EAM (force field) gives CoNiCu6(11-20) in R3m (5.0 Å thick film) a γ_surf of 1.83 J/m2. HSE predicts that the (001) surface of Sn2Se3 (tin sesquiselenide) in Pnma (14.3 Å thick film) has a computed direct gap Eg,dir of 1.081 eV.